At the r2SCAN molecular dynamics level, one impact of a neutral 25 eV Ar atom on α-quartz SiO2(0001) with 9.7 geminal silanols per nm² after substituting Cl for 9.7 OH per nm² (incident along the normal, on a line that passes 1.93 Å from Cl 0.7 Å above the top and 0.54 Å from O 1.4 Å below the top, slab at 0 K, at the moment of the greatest force on the projectile) (remark: one trajectory, not a mean) shows a force acting on the projectile of 23.4 eV/Å, a projectile–nearest O distance of 1.68 Å and a projectile depth below the topmost host atom (negative if above) of 0.00 Å.
According to r2SCAN molecular dynamics, one impact of a neutral 50 eV Ar atom on Si0.5Ge0.5(100)-(2×1), with one Cl on each dimer atom (incident at 55° from the normal, on a line that passes 1.64 Å from Cl 2.0 Å above the top and 1.44 Å from Cl 1.9 Å above the top, slab at 0 K, at the moment of the greatest force on the projectile) (remark: one trajectory, not a mean) has a force acting on the projectile of 27.2 eV/Å, a projectile–nearest Cl distance of 1.70 Å, a projectile depth below the topmost host atom (negative if above) of -2.76 Å and a projectile kinetic energy of 31.45 eV.
According to r2SCAN molecular dynamics, one impact of a neutral 50 eV Ar atom on bare Si(111), with adatoms and rest atoms (2×2) (incident along the normal, on a line that passes 1.28 Å from Si 1.3 Å below the top and 1.35 Å from Si 1.8 Å below the top, slab at 0 K, at the moment of the greatest force on the projectile) (remark: one trajectory, not a mean) has a force acting on the projectile of 28.3 eV/Å, a projectile–nearest Si distance of 1.60 Å, a projectile depth below the topmost host atom (negative if above) of 0.70 Å and a projectile kinetic energy of 32.05 eV.